Task: estimate the HSE06 result for an O vacancy near the interface of amorphous Al2O3 on amorphous InGa3Zn2O8 (2.0 Å into the amorphous Al2O3 from interface 1) (remark: one site in one model; one charge is only metastable; the defect moves or rebonds away from this site; an unsure charge correction; a lower structure may be missing; this method missed its lab check).
Answer: E(+2/+1) − E_V, with E_V of amorphous InGa3Zn2O8 4.99 eV and E(+2/0) − E_V, with E_V of amorphous InGa3Zn2O8 3.75 eV

Q: What does HSE06 give for N replacing O, plus added H, near the interface of an amorphous HfO2 layer on amorphous InGa3Zn2O8 (0.6 Å from interface 1 on the amorphous InGa3Zn2O8 side) (remark: one site in one model; a metastable level; the passivant doesn't stay bonded at the defect; this method missed its lab check)?
A: The E(+1/0) − E_V, with E_V of amorphous InGa3Zn2O8 is 1.33 eV.